First-principles data

HSE06 run on TiRh2Si [I4/mmm], neutral Si vacancy, 32-atom cell, from the pure elements (remark: doubtful: it includes the strain energy of another functional's geometry) finished: defect formation energy = 2.7 eV
HSE06 run on RuS, neutral missing sulfur atom in a sheet, 36-site supercell, μ_Ru at the Ru-rich limit (remark: doubtful: it includes the strain energy of another functional's geometry) finished: defect formation energy = 3.9 eV
r2SCAN run on CoPtNi6 [P-6m2, No. 187], neutral antisite platinum on the nickel sublattice (site 2 of 2), 24-atom simulation cell, with respect to the elemental phases finished: defect formation energy = 0.0 eV
PBEsol run on La8Ge3Se5 [R-3m], neutral Se vacancy (site 3 of 3), 32-atom cell, from the pure elements finished: defect formation energy = 4.6 eV
BEEF-vdW run on Pt6Cu5As [Immm, No. 71], neutral missing platinum atom (next to 1 As, 7 Cu and 4 Pt), 36-atom simulation cell, with respect to the elemental phases (remark: doubtful: it includes the strain energy of another functional's geometry) finished: defect formation energy = 0.9 eV
PET-OMat-S (machine-learned potential) run on PtNiAl2 [I-4m2, No. 119], neutral missing nickel atom, 36-atom simulation cell, with respect to the elemental phases finished: defect formation energy = 1.2 eV
PBEsol run on Nb6RhAu [Pm-3, No. 200], neutral antisite niobium on the rhodium sublattice, 32-atom simulation cell, with respect to the elemental phases finished: defect formation energy = 1.0 eV
r2SCAN run on Hf2Pd2Cu2InGa [P-4m2, No. 115], neutral antisite hafnium on the copper sublattice, 32-atom simulation cell, with respect to the elemental phases finished: defect formation energy = 1.1 eV
WC run on TiV2Se6, neutral missing vanadium atom in a sheet, 27-atom simulation cell, with respect to the elemental phases (remark: doubtful: it includes the strain energy of another functional's geometry) finished: defect formation energy = 3.8 eV
r2SCAN+rVV10 run on UPb2TeO8 [P21/c, No. 14], neutral missing oxygen atom (site 1 of 4), 24-atom simulation cell, with respect to the elemental phases finished: defect formation energy = 3.4 eV
rMS-RPBEl run on HfRhNiSn [F-43m, No. 216], neutral antisite hafnium on the nickel sublattice, 32-atom simulation cell, with respect to the elemental phases (remark: doubtful: it includes the strain energy of another functional's geometry) finished: defect formation energy = 1.1 eV
r2SCAN run on PtSbS [P213], neutral S-on-Pt antisite, 24-atom cell, from the pure elements finished: defect formation energy = 2.1 eV